DFT results

Crystal; System; Method; Remark; Result
Si dangling bond backed by two O and one Si near the SiO2/Si(001) interface (model 2); 0.9 Å into the amorphous SiO2 from interface 1, total charge 0, reaction: Si-H → bare Si + H in a nearby bond; r2SCAN; "one path at one site in one model; more than one step, with one saddle converged; the same calculation in HSE06 missed its lab check"; "forward barrier 3.03 eV; reverse barrier 0.41 eV"
N3≡Ga• dangling bond near the Si3N4/GaN polar-face interfaces; 0.6 Å into the GaN from interface 1, the Ga face, (0001), of GaN against Si3N4, total charge 0, reaction: Ga-H → bare Ga + H on a nearby anion; r2SCAN; "one path at one site in one model; not checked against measurements"; "forward barrier 1.57 eV; reverse barrier 0.28 eV; reaction energy (final less initial state) 1.29 eV"
vacant O site near the boundary between non-crystalline SiO2 and non-crystalline InGaZnO4 (model 2); 5.4 Å into the amorphous SiO2 from interface 1, total charge 0, reaction: Si-Si + H2S → Si-SH + H-Si; HSE06; "one path at one site in one model; an end point may not be fully relaxed; not checked against measurements"; "forward barrier 2.17 eV; reverse barrier 1.79 eV; reaction energy (final less initial state) 0.37 eV"
SiO2 on fully strained Si0.75Ge0.25(001) (a_∥ = a_Si); Si dangling bond (backed by two Si and one Ge, a centre of the Pb family) near the interface, 0.9 Å into the Si0.75Ge0.25 from interface 1, total charge 0, reaction: Si-H + HCl → Si-Cl + H2; RPBE; "one path at one site in one model; not checked against measurements"; "forward barrier 0.81 eV; reverse barrier 1.65 eV; reaction energy (final less initial state) -0.84 eV"
near-interface Si dangling bond with three C back-bonds at nitrided SiO2 on polar-face 4H-SiC; 0.7 Å into the 4H-SiC from interface 1, the Si face, (0001), of 4H-SiC against nitrided SiO2, total charge 0, reaction: Si-H + H′2 → Si-H′ + HH′; HSE06; "one path at one site in one model; this method missed its lab check"; "forward barrier 2.42 eV; reverse barrier 2.42 eV; reaction energy (final less initial state) 0.00 eV"
germanium dangling bond with two Ge neighbors and one O neighbor, near the interface between Ge(001) and HfO2; 0.4 Å into the Ge from interface 2, the lower (001) face of Ge against HfO2, total charge +1, reaction: Ge-H + H on an anion → bare Ge + H2; HSE06; "one path at one site in one model; the bonds that change differ from those named; may include a change elsewhere in the stack; not checked against measurements"; forward barrier 2.32 eV
regular O atom near the a-Al2O3/a-InGa3Zn2O8 interface; 1.9 Å into the amorphous Al2O3 from interface 1, total charge +1, reaction: O-H → H on another O, sought towards the channel's middle; HISS; "one path at one site in one model; may include a change elsewhere in the stack; not checked against measurements"; "forward barrier 1.08 eV; reverse barrier 0.67 eV; reaction energy (final less initial state) 0.41 eV"
germanium dangling bond back-bonded to three germanium atoms near the interface of GeO2 with Ge(001); 0.9 Å into the Ge from interface 1, total charge 0, reaction: Ge• + HF → Ge-F + H; HISS; "one path at one site in one model; a route with other bond changes is lower; more than one step, with one saddle converged; not checked against measurements"; "forward barrier 1.79 eV; reverse barrier 0.06 eV"
silicon dangling bond back-bonded to three silicon atoms near the interface of Al2O3 with Si(001); 0.9 Å into the Si from interface 1, the upper (001) face of Si against Al2O3, total charge 0, reaction: Si• + HF → Si-F + H; HSE06; "one path at one site in one model; the start was held apart, and is no minimum; the released atom ends up bonded, not free; more than one step, with one saddle converged; the path dips below its start; not checked against measurements"; forward barrier 0.61 eV
an O vacancy near the interface of amorphous HfO2 on monolayer MoS2; 3.1 Å into the amorphous HfO2 from interface 1, total charge +1, reaction: H in the O vacancy → the vacancy + H on a nearby anion; r²SCAN+rVV10; "one path at one site in one model; not checked against measurements"; forward barrier 2.46 eV
Si4O5N2 on Si(001); Si dangling bond (backed by three Si, a centre of the Pb family) near the interface, 0.9 Å into the Si from interface 1, total charge 0, reaction: Si• + HF → Si-F + H; r2SCAN; "one path at one site in one model; a route with other bond changes is lower; the released atom ends up bonded, not free; not checked against measurements"; "forward barrier 0.66 eV; reverse barrier 1.31 eV"
O vacancy near the interface of monoclinic HfO2 with its (001) face on amorphous SiO2; 5.9 Å into the monoclinic HfO2 from interface 1, total charge +1, reaction: H in the O vacancy → the vacancy + H on a nearby anion; r2SCAN; "one path at one site in one model; a doubtful saddle; no saddle lies above both ends; not checked against measurements"; "forward barrier 2.93 eV; reverse barrier 0.00 eV"